Calculated properties

Cr5Rh (P4/mmm) by PBEsol (remark: doubtful) => magnetic moment per atom 0.3 μB per atom